## BaF2 in P-62m
HSE06 results
remark: doubtful: it includes the strain energy of another functional's geometry
E − E_fluorite: 47.09 meV/atom

## Ni2In-type calcium fluoride in P6_3/mmc
r2SCAN results
E − E_fluorite: 191.2 meV/atom